{"formula": "monoclinic zirconium oxide", "case": "Os on the Zr site, charge -1, spin 1/2, about C1 symmetry, nucleus: Zr with 7 O at 2.06 to 2.26 Å, 3.19 Å from the atom with the most spin", "xc": "hybrid DFT (HSE06)", "remark": "hardly checked against measurements for such a metal; the isotropic part is numerically unsure by about 3 MHz; the isotropic part lacks core polarization", "A(⁹¹Zr) principal value (smallest in magnitude) [MHz]": -11.4, "⁹¹Zr hyperfine interaction tensor eigenvalue of second-largest magnitude [MHz]": -12.4, "⁹¹Zr hyperfine interaction tensor eigenvalue of greatest magnitude [MHz]": -13.7}
{"formula": "ordered Hf0.5Zr0.5O2", "sg": "No. 7", "case": "C on the O site paired with N on the O site, polar orthorhombic phase, Hf and Zr in alternate (001) planes, charge 0, spin 1/2, on the O site with 2 Hf and 2 Zr at a mean 2.19 Å and the O site with 2 Hf and 2 Zr at a mean 2.19 Å, about C1 symmetry, nucleus: Zr with 6 O at 2.01 to 2.77 Å, 1 N at 2.17 Å and 1 C at 2.20 Å, 2.2 Å from the atom with the most spin", "xc": "hybrid DFT (HSE06)", "remark": "the isotropic part is numerically unsure by about 3 MHz; the isotropic part lacks core polarization", "A(⁹¹Zr) principal value (smallest in magnitude) [MHz]": 7.41, "⁹¹Zr hyperfine interaction tensor eigenvalue of second-largest magnitude [MHz]": 9.16, "⁹¹Zr hyperfine interaction tensor eigenvalue of greatest magnitude [MHz]": 9.40}